Computed values

With ωB97M-V/SMD//B3LYP-D4 with no outer waters, we obtain for [CrO₃(OH)]⁻ in aqueous solution (tetrahedral, singlet) a minimum Cr=O Wiberg bond order of 1.55, a greatest Wiberg BO of any Cr–oxo bond of 1.57 and a Cr–hydroxido Wiberg BO of 0.69.